First-principles data

According to PBEsol, the neutral V(In) defect in tetragonal Ti₂WIn (P4/mmm) (relative to the pure elements, supercell of 32 atoms) has a formation enthalpy of 2.7 eV.
At the HISS level, tetragonal Cd₅OS₄ (I4̄m2) shows a calculated energy gap of 2.2 eV.
At the HSEsol level, a (101)-oriented surface of tetragonal Pt₂AgZn₂ (P4/mbm) (10.5 Å thick layer) (remark: doubtful: it includes the strain energy of another functional's geometry) shows a surface energy of 1.7 J m⁻².
At the PBEsol level, Co substituting for Ir in CrFe4Ir (F-43m) (1 in 4) (remark: doubtful) shows a DOS within ~0.4 eV of EF of 0.955 states/eV per atom, a spin polarization near EF of 3.50 %, a cell spin magnetic moment of 22.04 μB and a maximum local spin moment of 2.054 μB.
At the HSE06 level, the Nb(Ti) defect in tetragonal K₂TiFeO₆ (P4mm) (1-in-4 replacement) shows a DOS within ~0.4 eV of EF of 0.092 states/eV per atom, a cell spin magnetic moment of 10.12 μB and a maximum local spin moment of 2.519 μB.
According to rev-vdW-DF2, the S(N) defect (next to 5 Hf and 1 Ti) in monoclinic Hf₂TiN₂ (C2/m) (1-in-12 replacement) has a DOS within ~0.4 eV of EF of 0.437 states/eV per atom.
At the r2SCAN+rVV10 level, a neutral Cu interstitial in Cd3Hg3S2Te4 (Pm) (24-atom cell, from the pure elements) shows a formation enthalpy of 1.1 eV.
At the WC level, Nb2CrFe3 (R-3m) shows a DOS within ~0.4 eV of EF of 1.346 states/eV per atom.
At the PBEsol level, Ca3Bi2Sb (P63/mcm) shows a GH of 14.14 GPa, a VRH-averaged elastic modulus E of 37.64 GPa, a C11 of 48.54 GPa, a C12 of 36.98 GPa, a C13 of 19.22 GPa and a C33 of 88.60 GPa.
At the rMS-RPBEl level, a slab cut parallel to the (100) plane of ScNiC₂ (t ≈ 8 Å, outermost Ni atoms replaced with Cu) shows a DOS within ~0.2 eV of EF of 0.480 states/eV per atom, a spin polarization near EF of 27.92 % and a maximum local spin moment of 0.184 μB.
According to r2SCAN+SOC, a (112̄0)-oriented surface of rhombohedral Ti₂Nb₂C₃N (R3̄m) (4.6 Å thick layer) (remark: doubtful: it includes the strain energy of another functional's geometry) has a surface energy of 3.4 J m⁻².
According to r2SCAN, the Cd(Al) defect (site 1 of 3) in orthorhombic Ca₂Pt₃CuAl₄ (C222) (1-in-12 replacement) has a ΔE_sub of 1.2 eV.
According to PET-OMat-S (machine-learned potential), Ni3PtSi4 (Pm) has an elastic-constant Debye temperature TD of 417.1 K.
At the HISS level, a (112̄0)-oriented surface of trigonal CsTlZn₂Sb₂ (P3̄m1) (6.8 Å thick layer) shows an ionization potential (IP) of 3.9 eV.
At the r2SCAN+D3(BJ)-ATM level, Se substituting for S (site 1 of 3) in AgCu2PS4 (Pmn21) (1 in 16) shows a ΔE_sub of 0.5 eV.
At the TPSS level, orthorhombic MgCd₂CuO₄ (Cmmm) (remark: doubtful: it includes the strain energy of another functional's geometry) shows a MgCd₃O₄–MgCu₃O₄ mixing energy (Cmmm endmembers as reference) of 59.20 meV atom⁻¹.